formula, space group, case, theory, result
trigonal Sc2GaF9, "P-3m1, No. 164", -, GLLB-SC, electron effective mass m* 1.09 m₀
triclinic CuC2NH2Br, "P-1, No. 2", "free-standing 2D crystal, 2-layer-thick film", HISS, VBM depth below vacuum 5.77 eV
Bi5SbTe9, P3m1, "Zr substituting for Bi (site 4 of 5), 1 in 15", r2SCAN+D3(BJ)-ATM, substitutional energy -1.35 eV
tetragonal Sc5Pt4Zn, "P4/mmm, No. 123", "substitutional gold on the platinum site (next to 5 Pt, 8 Sc and 1 Zn), 1 out of 16", rMS-RPBEl, electronic DOS in a window of about ±0.4 eV centered on the Fermi energy 0.577 states/eV per atom
monoclinic YHOSe, "P21/m, No. 11", "(010)-oriented surface, slab thickness = 5.9 Å", r2SCAN, VBM depth below vacuum 4.94 eV
triclinic CuAgAl2STe3, "P1, No. 1", -, rSCAN, calculated energy gap 1.48 eV
Mg2MnCl6, -, "neutral Cl vacancy (next to 1 Mg and 2 Mn) in a sheet, 27-atom cell", vdW-DF, calculated widest DOS gap near the Fermi level E_F 1.286 eV; calculated energy gap between occupied and unoccupied states 0.733 eV
Ca2Rh4AlSi3, P-4m2, "neutral Al vacancy, 40-atom cell", PBEsol, electronic DOS in a window of about ±0.4 eV centered on the Fermi energy 0.403 states/eV per atom